Calculated properties

Within DFT-r2SCAN, Hf3TaGa2 (Fmm2) (remark: −3.06 eV on another face) is found to have a nitrogen adsorption energy calculated with the r²SCAN functional of -3.61 eV.